At the r2SCAN level, a CaCu₂O₄(110) slab (I4₁/a, No. 88) (top layer half a plane of Ca, then O) shows a surface energy γ of 1.49 J m⁻².
At the r²SCAN with HSE06 band edges level, a Mg-site vacancy in ordered Mg₀.₅Zn₀.₅O (R3̄m, No. 166) (in the growth that favours it most) shows an E_form (EF at midgap) of 1.26 eV.